Computed values

With hybrid DFT (HSE06), we obtain for a sheet of WMoS2Se2 (+3.2% biaxial strain in its plane) a calculated lowest direct bandgap of 1.775 eV.

Calculations on ordered In0.5Ga0.5S0.25Se0.75 (P3m1, No. 156) (biaxially strained by +1% in the (0001) plane) with r2SCAN+D3(BJ) yield a lattice strain Δd/d0 of the (0001) planes of -0.729 %.

Calculations on Li4AgCl5 (R-3m, No. 166) (uniaxial [11-20] strain of +2%) with DFT-PBE yield an E_strain of 0.783 meV/atom and a uniaxial stress (tension positive) of 0.779 GPa.

With hybrid DFT (HSE06), we obtain for SbFeO2F2 (C2/c) (+2% biaxial strain in the (100) plane) a total magnetic moment per atom of 0.00 μ_B/atom.